DFT results

1. Ga3InSe2S2 (#156), neutral Ga_In defect, 32-atom supercell: PBE+D3(BJ) theoretical widest gap near the Fermi level 0.971 eV, theoretical gap between filled and empty levels 0.971 eV